Simulation summary

According to r2SCAN meta-GGA, ZrSi₂N₄ (#194) (no spin) has a D_calc of 4.29 g/cm³ and an atomization energy per atom of 6.03 eV/atom.
According to r²SCAN+U, RhCo₁₆Sr₇O₃₂ (#6) has a D_calc of 5.87 g/cm³.
According to r²SCAN+rVV10, NaMgSnPS (P63mc) has a D_calc of 3.40 g/cm³, a formation energy with respect to competing phases of 46 meV atom⁻¹ and an atomization energy per atom of 3.48 eV/atom.
According to r2SCAN meta-GGA, Nb₃Sc₆C₈ (#1) has a D_calc of 4.88 g/cm³, a formation energy with respect to competing phases of 32 meV atom⁻¹, an atomization energy per atom of 6.83 eV/atom and a density of states at the Fermi level of 0.16 per eV per atom.